First-principles data

## La₄IrGa₁₂ in No. 229
r2SCAN results
mean Bader charge on lanthanum atoms: 1.30 e
mean Bader charge on iridium atoms: -1.23 e
mean Bader charge on gallium atoms: -0.33 e